First-principles data

VPt3Zn2 in P4/mmm, (101) surface, 10.7 Å film by MACE-MPA-0 (machine-learned potential) (remark: doubtful: the cell, or its vacuum, may be too small for this result) => surface energy 1.7 J m-2